DFT results

We ran transition-state theory on rev-vdW-DF2//r²SCAN+rVV10 (no better than guessing on published processes) on the initial uptake of tricarbonyl(cycloheptatriene)molybdenum after the inhibitor butanal (100 Pa; a full layer wherever it stays) on bare TiN(100) surface versus an amorphous Al2O3 surface with 7.2 OH per nm² (partial pressure of the precursor: 10 Pa) (remark: this method missed its lab check on sticking probabilities; first steps on ideal surfaces, not a film's selectivity; one patch of a glass that a learned potential made; the slab has a lower form; this approach missed its lab check on selectivity; uptake on Al2O3 is rough; uptake on TiN(100) may be too low) and found that its log10 of the uptake rate on TiN(100) over that on Al2O3 (350 °C) is -19.6.